{"compound": "Li2CdTiO4", "space_group": "I-42m", "method": "HSEsol", "calculated band gap [eV]": 4.5}
{"compound": "monoclinic GdMoO₅", "space_group": "P2₁/c", "method": "HSE", "calculated band gap [eV]": 3.8}
{"compound": "orthorhombic ScInS₃", "space_group": "Cmc2₁", "method": "HSEsol", "calculated band gap [eV]": 2.8}
{"compound": "orthorhombic Na₃PO₄", "space_group": "Pmn2₁", "method": "DD-r2SCANH", "calculated band gap [eV]": 8.8}
{"compound": "K2ZrTe3", "space_group": "P21/c", "method": "HSE", "calculated band gap [eV]": 0.7}
{"compound": "monoclinic AgGa(SO₄)₂", "space_group": "C2/m", "method": "DD-r2SCANH with spin-orbit coupling", "calculated band gap [eV]": 7.3}
{"compound": "tetragonal ordered Mg₀.₅Zn₀.₅Te", "space_group": "P-4m2", "method": "DD-r2SCANH with spin-orbit coupling", "calculated band gap [eV]": 2.7}
{"compound": "trigonal BiIn₃Te₂", "space_group": "P-3m1", "method": "HSE", "calculated band gap [eV]": 0.0}
{"compound": "orthorhombic Rb₂PtO₂", "space_group": "Immm", "method": "r²SCAN", "calculated band gap [eV]": 1.8}
{"compound": "orthorhombic InAsSe", "space_group": "Pnma", "method": "HSE", "calculated band gap [eV]": 1.2}
{"compound": "monoclinic TiSeBr", "space_group": "P2₁/m", "method": "r2SCAN+D4", "calculated band gap [eV]": 0.0}
{"compound": "orthorhombic Bi₂WO₆", "space_group": "Pca2₁", "method": "HSE", "calculated band gap [eV]": 3.4}